Relaxed structures from a DFT study of interstitial O near the interface of Hf0.5Zr0.5O2/SiO2 on Si(001)

They can include metastable forms and reference structures, such as a clean host or a free molecule. Learned potentials proposed many of the starting structures, and made any amorphous part.

A periodic cell (H4Hf17O131Si122Zr16, charge -2), relaxed in r2SCAN:
290
Lattice="10.8885 0 0 0 10.8885 0 1.0861 -0.355 38.0228" pbc="T T T"
O 2.855 2.75 0.122
O 8.319 8.133 0.174
Si 4.036 3.873 0.281
Si 9.466 9.286 0.255
Si 1.6 1.747 0.419
Si 2.012 7.067 0.384
Si 4.109 9.406 0.413
Si 7.21 6.987 0.495
Si 7.515 1.815 0.573
Si 9.188 3.595 0.598
Si 0.246 8.169 1.537
Si 2.836 0.071 1.612
Si 5.677 2.802 1.646
Si 8.493 0.039 1.712
Si 3.037 5.482 1.719
Si 5.64 8.214 1.736
Si 0.109 2.785 1.848
Si 8.32 5.405 1.792
Si 4.277 1.401 2.975
Si 9.791 6.817 2.997
Si 1.534 9.553 2.994
Si 7.04 9.594 3.042
Si 6.932 4.126 3.149
Si 1.567 4.179 3.068
Si 4.348 6.826 3.126
Si 9.791 1.317 3.191
Si 5.635 0.05 4.381
Si 8.35 2.731 4.433
Si 2.934 2.762 4.375
Si 0.222 5.514 4.439
Si 2.915 8.213 4.383
Si 8.409 8.191 4.367
Si 0.263 -0.029 4.49
Si 5.651 5.489 4.526
Si 1.608 1.399 5.786
Si 6.981 1.393 5.779
Si 4.257 4.108 5.799
Si 9.731 4.119 5.767
Si 1.57 6.875 5.785
Si 7.055 6.863 5.795
Si 9.738 9.526 5.795
Si 4.284 9.57 5.76
Si 8.363 0.028 7.11
Si 0.209 2.753 7.125
Si 5.637 2.756 7.143
Si 2.917 5.501 7.131
Si 5.659 8.216 7.132
Si 2.952 0.047 7.161
Si 8.392 5.484 7.152
Si 0.207 8.191 7.17
Si 4.31 1.407 8.532
Si 9.721 1.383 8.481
Si 1.557 4.144 8.473
Si 7.009 4.114 8.491
Si 4.295 6.839 8.499
Si 9.732 6.841 8.535
Si 1.576 9.561 8.51
Si 7.023 9.577 8.492
Si 11.059 0.006 9.849
Si 2.93 2.812 9.831
Si 5.688 0.037 9.869
Si 8.355 2.743 9.851
Si 5.664 5.478 9.857
Si 11.097 5.475 9.863
Si 2.951 8.212 9.874
Si 8.363 8.227 9.877
Si 1.54 1.426 11.104
Si 9.719 4.106 11.189
Si 4.285 4.156 11.237
Si 1.563 6.847 11.211
Si 6.983 6.875 11.221
Si 4.37 9.546 11.232
Si 7.035 1.375 11.265
Si 9.69 9.582 11.294
Si 2.954 0.106 12.405
Si 11.033 2.676 12.506
Si 8.373 5.513 12.521
Si 5.628 2.733 12.576
Si 2.999 5.604 12.59
Si 11.084 8.189 12.6
Si 8.37 0.066 12.733
Si 5.656 8.162 12.698
Si 1.586 4.098 13.667
Si 7.018 4.129 13.825
Si 1.64 9.641 13.757
Si 4.28 1.333 13.927
Si 9.723 6.805 13.985
Si 9.678 1.496 14.078
Si 4.323 6.825 14.141
Si 7.028 9.546 14.124
Si 2.633 2.56 15.056
Si 11.044 5.207 15.092
Si 0.513 0.254 15.154
Si 3.284 8.741 15.164
Si 5.088 10.398 15.211
Si 8.581 3.414 15.475
Si 8.227 7.93 15.475
O 1.579 1.426 15.584
O 10.13 3.991 15.735
Si 6.507 5.453 15.688
O 6.881 7.047 15.746
H 0.958 5.907 16.128
O 7.852 4.739 16.348
O 3.06 3.342 16.425
H 5.341 -0.046 16.615
O 8.142 2.248 16.575
O 11.222 10.297 16.571
O 2.495 8.653 16.653
O 5.31 5.239 16.788
O 8.92 8.114 16.977
Si 1.311 9.381 17.501
Si 2.586 3.39 17.964
O 10.089 5.937 18.011
Si 7.861 2.696 18.097
O 1.063 3.964 18.105
Si 5.326 4.561 18.237
Si 9.819 7.522 18.194
O 11.243 8.287 18.228
O 6.372 3.33 18.302
O 2.682 1.908 18.592
O 9.216 3.49 18.608
Si 10.503 4.503 18.646
O 3.787 4.24 18.68
O 2.021 10.251 18.682
O 7.678 1.358 18.972
O 5.936 5.564 19.371
Si 2.089 0.744 19.516
O 9.055 7.734 19.655
O 0.569 1.21 19.899
O 6.705 10.027 20.018
O 10.766 4.769 20.23
Si 7.595 0.485 20.296
O 9.162 0.144 20.617
O 2.948 0.58 20.881
Si 6.397 5.16 20.864
Si 10.441 0.973 21.103
O 7.852 4.536 21.16
Si 9.244 7.973 21.247
Hf 6.033 8.751 21.329
O 5.319 4.106 21.509
O 7.083 1.207 21.646
O 6.378 6.628 21.579
O 10.42 8.93 21.627
O 3.305 5.718 21.746
Zr 9.774 4.443 21.827
O 10.087 2.37 21.93
O 4.176 8.203 21.96
O 9.387 6.575 22.122
O 7.895 8.539 22.067
O 2.86 3.121 22.216
O 1.583 7.634 22.223
Si 3.926 4.317 22.262
O 11.153 0.268 22.385
Si 3.055 7.143 22.445
O 5.479 10.216 22.6
Hf 3.153 1.016 22.792
O 11.336 4.771 23.196
Zr 0.73 9.197 23.173
O 2.628 9.939 23.314
Zr 7.624 6.599 23.377
Hf 6.618 0.83 23.538
O 4.921 1.894 23.571
O 1.639 1.795 23.825
O 3.885 4.528 23.93
O 6.489 4.973 23.89
Hf 10.475 1.527 23.984
O 8.45 1.939 24.032
O 8.892 4.847 23.996
O 3.375 7.153 24.117
O 5.913 7.576 24.123
Hf 1.877 3.803 24.238
Zr 4.479 9.174 24.173
O 11.51 7.809 24.749
Zr 10.463 5.998 24.794
O 8.76 7.441 24.849
O 10.65 10.609 24.8
O 6.288 10.131 24.921
O 3.753 0.294 25.114
Zr 7.545 3.58 25.079
Hf 5.069 5.9 25.055
O 11.005 3.056 25.314
O 1.422 5.45 25.531
O 6.598 1.661 25.561
Zr 4.544 2.185 25.739
O 2.71 3.008 25.995
O 5.618 4.009 26.03
Hf 2.181 7.297 26.088
O 3.742 8.732 26.102
O 6.73 6.266 26.387
O 3.795 6.016 26.592
O 8.647 9.732 26.596
O 9.813 5.976 26.679
Hf 8.326 7.572 26.845
Hf 10.551 10.417 26.847
Zr 6.829 10.628 26.804
O 1.478 0.766 26.939
O 1.292 9.104 26.944
O 8.028 3.728 26.985
Zr 3.062 10.461 26.964
O 9.955 1.448 27.123
Hf 0.947 2.704 27.214
O 4.766 0.875 27.411
O 6.542 8.778 27.635
Zr 6.516 4.905 27.959
O 1.904 6.848 28.124
O 9.982 7.91 28.115
O 7.318 1.117 28.247
O 10.413 3.904 28.28
O 2.244 3.749 28.418
Hf 8.901 2.486 28.465
O 4.898 3.687 28.568
Zr 3.388 5.446 28.581
O 8.048 6.157 28.625
Hf 9.977 5.844 28.826
O 5.233 6.402 28.941
O 10.623 10.318 28.949
O 2.79 9.676 28.968
Zr 0.845 8.496 29.063
Zr 5.619 1.86 29.244
O 0.917 1.846 29.45
O 7.308 3.443 29.478
Hf 5.795 8.321 29.464
O 5.429 10.453 29.732
O 3.737 1.476 29.955
O 11.08 6.914 30.218
Hf 2.364 2.935 30.29
O 9.262 1.858 30.369
O 2.906 5.082 30.478
O 7.401 8.19 30.465
Hf 3.625 10.342 30.599
Zr 10.894 0.469 30.677
O 9.553 4.656 30.815
O 4.435 8.454 30.987
O 0.917 9.344 30.993
O 5.846 2.497 31.329
Zr 7.92 3.23 31.487
O 1.988 0.843 31.693
O 1.049 3.656 31.739
Si 10.58 4.485 32.039
Si 7.722 8.399 32.031
O 3.499 3.339 32.168
O 7.085 4.948 32.155
Hf 11.173 7.843 32.229
O 9.181 7.839 32.305
O 9.889 0.103 32.407
O 2.401 7.197 32.35
O 7.474 9.948 32.401
Si 4.843 2.581 32.607
Zr 2.516 5.156 32.566
O 7.795 1.697 32.738
O 11.228 5.792 32.72
O 3.231 9.823 32.79
O 6.514 7.595 32.861
Si 8.408 0.239 33.031
O 4.293 1.097 33.003
Hf 4.07 7.94 33.036
Si 2.775 0.462 33.084
O 4.745 5.939 33.054
O 9.761 3.584 33.153
Si 6.392 5.941 33.188
O 5.45 3.318 33.933
O 11.211 8.715 34.013
O 1.944 0.77 34.401
O 2.442 5.212 34.532
O 7.206 5.828 34.597
O 8.244 0.057 34.652
Si 9.988 3.434 34.811
O 3.423 7.63 34.904
O 11.515 2.876 35.142
O 8.792 2.506 35.339
O 9.271 7.466 35.322
O 3.488 2.55 35.405
O 9.65 4.91 35.368
Si 10.764 8.15 35.448
Si 1.964 1.952 35.523
Si 5.115 2.811 35.463
Si 2.453 6.476 35.543
O 6.197 1.582 35.62
Si 8.502 6.06 35.563
Si 7.808 1.247 35.657
O 11.831 6.996 35.83
O 5.441 3.831 36.692
O 10.81 9.247 36.675
O 1.873 1.273 36.989
O 2.884 5.909 37.002
O 7.878 6.004 37.059
O 8.161 0.794 37.154
H 5.838 9.619 37.219
H 10.757 3.652 37.287
O 4.111 7.916 37.955

A periodic cell (H4Hf17O131Si122Zr16), relaxed in HSE06:
290
Lattice="10.8885 0 0 0 10.8885 0 1.0861 -0.355 38.0228" pbc="T T T"
O 2.861 2.733 0.162
O 8.326 8.124 0.216
Si 4.04 3.854 0.288
Si 9.473 9.272 0.262
Si 1.606 1.731 0.424
Si 2.017 7.06 0.378
Si 4.113 9.4 0.42
Si 7.214 6.978 0.499
Si 7.519 1.804 0.578
Si 9.187 3.581 0.616
Si 0.252 8.155 1.54
Si 2.84 0.061 1.62
Si 8.497 0.025 1.712
Si 5.681 2.789 1.654
Si 3.04 5.47 1.714
Si 5.643 8.205 1.737
Si 8.32 5.394 1.8
Si 0.111 2.771 1.851
Si 4.28 1.391 2.976
Si 9.795 6.806 2.994
Si 1.536 9.541 2.992
Si 7.042 9.585 3.038
Si 1.569 4.171 3.061
Si 4.35 6.815 3.119
Si 9.791 1.304 3.187
Si 6.932 4.116 3.15
Si 5.639 0.04 4.375
Si 8.354 2.72 4.423
Si 2.935 2.754 4.367
Si 0.225 5.503 4.431
Si 2.919 8.202 4.373
Si 8.412 8.181 4.358
Si 0.265 -0.04 4.483
Si 5.651 5.481 4.52
Si 4.289 9.558 5.747
Si 1.611 1.387 5.773
Si 6.987 1.382 5.768
Si 4.258 4.1 5.786
Si 9.738 4.105 5.754
Si 1.575 6.864 5.771
Si 7.06 6.852 5.784
Si 9.741 9.515 5.782
Si 2.956 0.035 7.141
Si 8.37 0.02 7.095
Si 0.212 2.74 7.11
Si 5.641 2.751 7.12
Si 2.919 5.491 7.116
Si 8.4 5.471 7.133
Si 5.663 8.206 7.116
Si 0.212 8.181 7.15
Si 4.312 1.402 8.5
Si 9.723 1.376 8.466
Si 1.559 4.133 8.454
Si 7.013 4.107 8.469
Si 4.296 6.831 8.477
Si 9.74 6.832 8.51
Si 1.574 9.555 8.487
Si 7.03 9.567 8.469
Si 5.695 0.04 9.829
Si 11.062 -0.002 9.83
Si 8.356 2.736 9.83
Si 2.932 2.797 9.805
Si 5.668 5.473 9.831
Si 11.101 5.464 9.841
Si 2.951 8.205 9.847
Si 8.373 8.216 9.849
Si 1.544 1.414 11.082
Si 7.034 1.367 11.238
Si 4.308 4.13 11.201
Si 9.712 4.108 11.164
Si 1.559 6.852 11.187
Si 6.992 6.865 11.189
Si 4.358 9.565 11.177
Si 9.701 9.563 11.265
Si 2.96 0.104 12.392
Si 11.041 2.686 12.468
Si 2.976 5.538 12.541
Si 8.373 5.512 12.512
Si 5.622 2.701 12.567
Si 5.704 8.223 12.63
Si 11.072 8.164 12.588
Si 8.356 0.04 12.693
Si 1.578 4.08 13.671
Si 1.644 9.615 13.712
Si 6.988 4.13 13.798
Si 4.269 1.324 13.928
Si 4.185 7.007 13.945
Si 9.703 1.455 13.994
Si 9.714 6.798 13.982
Si 7.033 9.549 14.125
Si 2.631 2.554 15.063
Si 11.043 5.208 15.079
Si 0.517 0.248 15.163
Si 3.28 8.809 15.229
Si 5.113 10.421 15.225
Si 8.569 3.474 15.532
Si 8.215 7.914 15.471
O 1.577 1.412 15.567
O 6.838 7.037 15.639
O 10.138 3.954 15.66
Si 6.551 5.439 15.728
H 0.935 5.89 16.137
O 3.03 3.344 16.423
O 7.911 4.8 16.367
H 5.378 -0.031 16.625
O 8.155 2.271 16.567
O 11.205 10.285 16.55
O 2.477 8.676 16.67
O 5.323 5.248 16.773
O 8.871 8.056 16.98
Si 1.276 9.392 17.526
Si 2.571 3.393 17.973
O 10.088 5.928 18.035
Si 7.868 2.68 18.115
O 1.059 3.982 18.115
O 6.382 3.335 18.236
Si 5.33 4.559 18.238
Si 9.79 7.506 18.216
O 11.206 8.286 18.201
O 2.659 1.911 18.586
O 9.221 3.482 18.588
O 3.791 4.239 18.652
Si 10.502 4.5 18.692
O 1.977 10.273 18.683
O 7.65 1.352 18.975
O 5.949 5.544 19.366
Si 2.067 0.761 19.535
O 9.05 7.746 19.668
O 11.443 1.23 19.917
O 6.694 10.028 20.029
Si 7.582 0.481 20.314
O 10.742 4.744 20.264
O 9.155 0.164 20.608
O 2.938 0.59 20.878
Si 6.396 5.166 20.878
Si 10.426 0.987 21.123
O 7.842 4.525 21.162
Si 9.232 7.974 21.269
Hf 6.024 8.759 21.356
O 5.299 4.132 21.509
O 6.383 6.639 21.572
O 7.072 1.201 21.659
O 3.285 5.742 21.746
O 10.405 8.923 21.662
O 10.071 2.377 21.949
Zr 9.748 4.444 21.873
O 4.174 8.215 21.955
O 9.355 6.567 22.119
O 7.887 8.541 22.083
O 2.86 3.138 22.223
O 1.586 7.67 22.226
Si 3.909 4.345 22.267
O 11.131 0.269 22.396
Si 3.051 7.167 22.45
O 5.468 10.224 22.634
Hf 3.135 1.031 22.797
O 11.307 4.773 23.217
Zr 0.731 9.209 23.188
O 2.631 9.954 23.327
Zr 7.615 6.618 23.396
Hf 6.602 0.842 23.561
O 4.889 1.889 23.604
O 1.623 1.813 23.808
O 3.868 4.564 23.924
O 6.49 4.997 23.895
Hf 10.468 1.536 24.006
O 8.436 1.959 24.049
O 8.88 4.862 24.003
O 3.375 7.183 24.118
O 5.905 7.593 24.124
Zr 4.472 9.187 24.193
Hf 1.868 3.817 24.253
O 11.501 7.814 24.746
Zr 10.453 6.01 24.809
O 10.652 10.618 24.808
O 8.754 7.433 24.857
O 6.262 10.155 24.952
Zr 7.531 3.598 25.09
Hf 5.063 5.906 25.061
O 3.73 0.304 25.154
O 11.019 3.051 25.331
O 1.409 5.464 25.529
O 6.586 1.68 25.563
Zr 4.55 2.179 25.768
O 2.725 2.998 25.981
O 5.607 4.005 26.008
Hf 2.178 7.303 26.093
O 3.726 8.754 26.102
O 6.725 6.258 26.395
O 3.786 6.025 26.591
O 8.646 9.737 26.599
O 9.811 5.981 26.683
Zr 6.855 10.625 26.82
O 1.482 0.761 26.942
Hf 8.326 7.565 26.86
Hf 10.557 10.424 26.858
O 8.008 3.733 26.987
O 1.295 9.106 26.953
Zr 3.047 10.457 26.988
O 9.957 1.449 27.136
Hf 0.95 2.7 27.237
O 4.728 0.895 27.413
O 6.544 8.794 27.637
Zr 6.519 4.911 27.966
O 1.925 6.863 28.131
O 9.986 7.904 28.119
O 7.289 1.132 28.241
O 10.407 3.904 28.282
O 2.26 3.753 28.414
Hf 8.894 2.49 28.469
O 4.927 3.664 28.543
Zr 3.382 5.456 28.582
O 8.045 6.159 28.621
Hf 9.977 5.846 28.837
O 5.229 6.394 28.931
O 10.633 10.314 28.947
O 2.789 9.689 28.972
Zr 0.842 8.497 29.068
Zr 5.62 1.875 29.271
O 0.931 1.848 29.45
O 7.313 3.447 29.49
Hf 5.796 8.323 29.471
O 5.424 10.453 29.712
O 3.755 1.488 29.976
O 11.088 6.917 30.209
Hf 2.371 2.943 30.297
O 9.268 1.854 30.355
O 2.92 5.077 30.467
O 7.402 8.205 30.467
Hf 3.634 10.35 30.605
Zr 10.899 0.469 30.671
O 9.565 4.644 30.834
O 4.446 8.468 30.989
O 0.908 9.343 30.981
O 5.86 2.491 31.337
Zr 7.933 3.232 31.493
O 1.985 0.838 31.69
O 1.071 3.671 31.744
Si 7.736 8.404 32.03
Si 10.598 4.486 32.052
O 3.515 3.358 32.161
O 7.098 4.93 32.178
Hf 11.182 7.846 32.232
O 2.422 7.197 32.348
O 9.194 7.844 32.291
O 9.9 0.105 32.386
O 7.491 9.95 32.409
Si 4.846 2.584 32.608
Zr 2.531 5.168 32.563
O 7.825 1.702 32.728
O 11.251 5.798 32.712
O 3.239 9.829 32.783
O 6.535 7.592 32.856
Si 8.427 0.243 33.025
O 4.283 1.104 32.991
Hf 4.086 7.944 33.041
Si 2.773 0.462 33.082
O 4.765 5.95 33.057
O 9.796 3.585 33.172
Si 6.41 5.944 33.195
O 5.446 3.305 33.941
O 11.211 8.707 34.02
O 1.948 0.772 34.4
O 2.458 5.225 34.518
O 8.269 0.066 34.646
O 7.22 5.838 34.605
Si 10.009 3.431 34.827
O 3.442 7.636 34.905
O 11.532 2.873 35.175
O 8.817 2.5 35.35
O 9.29 7.455 35.343
O 3.502 2.527 35.427
O 9.656 4.9 35.388
Si 1.976 1.94 35.534
Si 5.126 2.791 35.467
Si 2.472 6.482 35.535
Si 10.778 8.141 35.455
O 6.219 1.575 35.618
Si 8.513 6.055 35.571
Si 7.829 1.246 35.655
O 11.856 7.002 35.836
O 5.447 3.8 36.708
O 10.817 9.229 36.691
O 1.889 1.253 36.998
O 2.901 5.913 36.996
O 7.888 6.003 37.068
O 8.168 0.798 37.158
H 5.841 9.617 37.23
H 10.751 3.644 37.306
O 4.11 7.917 37.98

A periodic cell (H4Hf17O131Si122Zr16, charge -1, net moment 1 μB), relaxed in HSE06:
290
Lattice="10.8885 0 0 0 10.8885 0 1.0861 -0.355 38.0228" pbc="T T T"
O 2.86 2.73 0.15
O 8.324 8.121 0.204
Si 4.038 3.853 0.295
Si 9.47 9.271 0.269
Si 1.605 1.729 0.431
Si 2.015 7.06 0.386
Si 4.11 9.397 0.43
Si 7.212 6.978 0.506
Si 7.516 1.803 0.588
Si 9.183 3.579 0.623
Si 0.249 8.154 1.548
Si 2.837 0.059 1.628
Si 8.493 0.023 1.719
Si 5.678 2.787 1.662
Si 3.036 5.468 1.721
Si 5.641 8.202 1.746
Si 8.318 5.394 1.805
Si 0.11 2.769 1.857
Si 4.277 1.389 2.986
Si 9.792 6.805 3.002
Si 1.533 9.541 3.002
Si 7.04 9.582 3.049
Si 1.567 4.169 3.07
Si 4.347 6.812 3.128
Si 9.789 1.303 3.195
Si 6.929 4.116 3.157
Si 5.637 0.039 4.384
Si 8.351 2.719 4.432
Si 2.933 2.753 4.377
Si 0.223 5.502 4.44
Si 2.917 8.201 4.382
Si 8.41 8.179 4.369
Si 0.262 -0.041 4.494
Si 5.649 5.479 4.53
Si 1.609 1.387 5.784
Si 6.984 1.381 5.778
Si 4.256 4.097 5.798
Si 9.734 4.105 5.764
Si 1.572 6.863 5.781
Si 7.057 6.851 5.795
Si 9.739 9.513 5.794
Si 4.286 9.557 5.758
Si 8.367 0.018 7.105
Si 0.209 2.74 7.119
Si 5.638 2.747 7.134
Si 2.917 5.49 7.126
Si 8.396 5.471 7.146
Si 5.662 8.206 7.127
Si 2.954 0.035 7.153
Si 0.211 8.179 7.162
Si 4.309 1.399 8.518
Si 9.72 1.375 8.475
Si 1.556 4.134 8.464
Si 7.01 4.104 8.48
Si 4.294 6.831 8.487
Si 9.735 6.833 8.525
Si 1.574 9.553 8.499
Si 7.026 9.569 8.483
Si 11.06 -0.003 9.837
Si 8.354 2.733 9.841
Si 2.929 2.8 9.816
Si 5.665 5.471 9.839
Si 5.693 0.037 9.851
Si 11.096 5.463 9.851
Si 2.952 8.204 9.857
Si 8.369 8.22 9.863
Si 1.541 1.415 11.089
Si 4.3 4.135 11.212
Si 9.715 4.099 11.176
Si 1.561 6.845 11.193
Si 6.993 6.861 11.198
Si 4.366 9.549 11.201
Si 7.037 1.366 11.256
Si 9.696 9.571 11.281
Si 2.959 0.1 12.388
Si 11.03 2.666 12.482
Si 8.37 5.504 12.511
Si 2.982 5.559 12.547
Si 5.629 2.721 12.568
Si 5.691 8.19 12.649
Si 11.082 8.174 12.586
Si 8.373 0.054 12.717
Si 1.576 4.082 13.651
Si 1.633 9.637 13.727
Si 7.01 4.123 13.819
Si 4.275 1.328 13.913
Si 9.72 6.797 13.969
Si 4.235 6.933 14.015
Si 9.675 1.495 14.056
Si 7.032 9.54 14.115
Si 2.628 2.552 15.042
Si 0.507 0.255 15.131
Si 11.038 5.198 15.068
Si 3.273 8.788 15.174
Si 5.101 10.406 15.198
Si 8.598 3.372 15.459
Si 8.221 7.912 15.463
O 1.581 1.413 15.558
O 10.141 3.963 15.684
Si 6.579 5.406 15.724
O 6.877 7.008 15.686
H 0.939 5.893 16.115
O 3.034 3.346 16.406
O 7.902 4.703 16.369
O 11.21 10.295 16.539
H 5.359 -0.049 16.601
O 8.156 2.221 16.569
O 2.491 8.676 16.649
O 5.335 5.239 16.769
O 8.89 8.084 16.974
Si 1.291 9.395 17.487
Si 2.574 3.402 17.948
O 10.088 5.944 18.03
Si 7.869 2.693 18.084
O 1.062 3.991 18.108
Si 5.332 4.552 18.223
Si 9.808 7.525 18.196
O 11.227 8.296 18.198
O 6.373 3.321 18.261
O 2.655 1.922 18.575
O 9.219 3.491 18.589
O 3.79 4.241 18.646
Si 10.498 4.507 18.658
O 1.988 10.271 18.665
O 7.681 1.375 18.986
O 5.944 5.541 19.363
Si 2.063 0.761 19.5
O 9.073 7.759 19.665
O 11.437 1.223 19.9
O 6.7 10.045 20.03
O 10.74 4.749 20.243
Si 7.586 0.503 20.309
O 9.15 0.165 20.646
O 2.931 0.6 20.855
Si 6.388 5.162 20.868
Si 10.436 0.989 21.115
O 7.837 4.539 21.184
Si 9.239 7.975 21.262
Hf 6.029 8.757 21.329
O 5.296 4.128 21.512
O 6.366 6.634 21.571
O 7.06 1.221 21.655
O 3.286 5.75 21.745
O 10.392 8.936 21.693
Zr 9.757 4.451 21.842
O 10.082 2.38 21.949
O 4.18 8.224 21.971
O 9.368 6.569 22.12
O 7.881 8.526 22.069
O 2.845 3.152 22.214
O 1.59 7.683 22.225
Si 3.904 4.35 22.259
O 11.168 0.283 22.385
Si 3.053 7.174 22.449
O 5.499 10.206 22.628
Hf 3.112 1.042 22.761
O 11.304 4.779 23.213
Zr 0.739 9.222 23.189
O 2.646 9.968 23.325
Zr 7.61 6.604 23.375
Hf 6.597 0.845 23.544
O 4.869 1.871 23.59
O 1.627 1.825 23.815
O 3.867 4.561 23.92
O 6.486 4.989 23.899
Hf 10.47 1.547 23.991
O 8.437 1.958 24.049
O 8.877 4.863 24.006
O 3.372 7.182 24.12
O 5.906 7.583 24.132
Hf 1.865 3.827 24.25
Zr 4.481 9.185 24.183
O 11.499 7.825 24.746
Zr 10.447 6.019 24.793
O 8.744 7.432 24.847
O 10.656 10.629 24.802
O 6.259 10.157 24.952
Zr 7.532 3.599 25.086
Hf 5.061 5.904 25.061
O 3.73 0.302 25.179
O 11.014 3.054 25.33
O 1.402 5.471 25.525
O 6.577 1.684 25.55
Zr 4.542 2.175 25.755
O 2.722 3.008 25.982
O 5.605 4.006 26.017
Hf 2.176 7.306 26.089
O 3.725 8.752 26.1
O 6.719 6.263 26.401
O 3.78 6.023 26.591
O 8.649 9.74 26.591
O 9.807 5.988 26.674
Hf 8.325 7.565 26.847
Zr 6.859 10.631 26.811
O 1.484 0.764 26.948
Hf 10.56 10.43 26.851
O 8.006 3.735 26.987
O 1.296 9.111 26.954
Zr 3.051 10.457 26.989
O 9.958 1.452 27.138
Hf 0.951 2.703 27.23
O 4.729 0.91 27.419
O 6.543 8.806 27.636
Zr 6.516 4.913 27.964
O 1.92 6.866 28.13
O 9.984 7.907 28.115
O 7.288 1.137 28.236
O 10.407 3.908 28.278
O 2.255 3.758 28.415
Hf 8.894 2.495 28.467
O 4.922 3.677 28.557
Zr 3.38 5.46 28.581
O 8.045 6.159 28.619
Hf 9.976 5.852 28.828
O 5.225 6.404 28.931
O 10.631 10.318 28.944
O 2.789 9.687 28.98
Zr 0.839 8.501 29.067
Zr 5.617 1.88 29.267
O 0.928 1.853 29.454
O 7.311 3.448 29.49
Hf 5.794 8.33 29.468
O 5.423 10.461 29.715
O 3.751 1.493 29.977
O 11.083 6.92 30.206
Hf 2.369 2.949 30.296
O 9.265 1.855 30.354
O 2.915 5.082 30.467
O 7.399 8.208 30.466
Hf 3.635 10.355 30.608
Zr 10.896 0.471 30.669
O 9.563 4.643 30.834
O 4.45 8.474 30.992
O 0.9 9.345 30.982
O 5.857 2.495 31.338
Zr 7.931 3.234 31.493
O 1.983 0.837 31.691
O 1.07 3.671 31.745
Si 7.734 8.406 32.03
Si 10.595 4.485 32.053
O 3.514 3.361 32.161
O 7.096 4.933 32.177
Hf 11.179 7.848 32.234
O 2.42 7.2 32.347
O 9.192 7.844 32.288
O 9.898 0.109 32.386
O 7.491 9.951 32.409
Si 4.844 2.586 32.609
Zr 2.528 5.17 32.565
O 7.822 1.703 32.724
O 11.249 5.799 32.71
O 3.236 9.83 32.785
O 6.535 7.594 32.857
Si 8.426 0.246 33.027
O 4.28 1.105 32.986
Hf 4.083 7.945 33.044
Si 2.769 0.463 33.084
O 4.765 5.953 33.056
O 9.794 3.586 33.173
Si 6.409 5.945 33.197
O 5.444 3.305 33.942
O 11.204 8.709 34.02
O 1.945 0.773 34.401
O 2.459 5.229 34.518
O 8.266 0.068 34.647
O 7.218 5.839 34.605
Si 10.008 3.433 34.831
O 3.439 7.638 34.904
O 11.531 2.873 35.172
O 8.813 2.501 35.345
O 9.286 7.456 35.338
O 3.5 2.528 35.421
O 9.653 4.903 35.386
Si 1.974 1.939 35.539
Si 5.123 2.792 35.472
Si 2.471 6.484 35.54
Si 10.773 8.144 35.458
O 6.217 1.575 35.614
Si 8.51 6.057 35.577
Si 7.827 1.246 35.661
O 11.852 7 35.826
O 5.446 3.801 36.709
O 10.817 9.229 36.692
O 1.889 1.252 36.999
O 2.896 5.917 36.998
O 7.884 6.004 37.07
O 8.168 0.801 37.16
H 5.837 9.613 37.237
H 10.739 3.633 37.308
O 4.109 7.914 37.978
